First-principles data

Within ωB97M-V//ωB97X-D3(BJ), the gas-phase dissociative electron attachment e⁻ + FeCpH(CO)2 → FeCpH(CO)⁻ + CO (remark: not checked against measurements) is found to have an Eth (thermochemical, 0 K) of 0.49 eV.
the surface reaction Al(C2H5)2(acac)(ads) → Al(C2H5)2(ads) + acac(ads) on Al/Co-terminated CoAl(110) (acac: acetylacetonate) was studied in harmonic transition-state theory on RPBE//rev-vdW-DF2 (remark: the program warned about an electronic state; DFT didn't follow the whole path), where its common logarithm of the rate constant of the back reaction in s⁻¹ per site, at 300 °C and unit coverages equals 6.0 and its log10 of the reaction probability per incident gas molecule at 300 °C equals -21.9.
the gas-phase reaction Pb(OEt)4 → Pb(OH)(OEt)3 + C2H4 was studied in r2SCAN-D4//ωB97M-V (remark: not checked against measurements), where its single-step enthalpy barrier at 298 K equals 209.2 kJ/mol.
Within rev-vdW-DF2, SiI2N(C(CH3)(NCH3))(CH3)* → Me-amd* + SiI2* on Si-terminated RhSi(011) (MnP-type, b < a < c) (Me-amd: N,N'-dimethylacetamidinate) is found to have a N-Si bond length in the transition state (breaking bond) of 2.10 angstrom, a rigid-slab imaginary frequency at the first-order saddle point, given as a positive number of 92 cm-1, a Q_ads^TS (Bader, net) of -0.32 e and a ΔZPE‡ (forward) of -0.02 eV.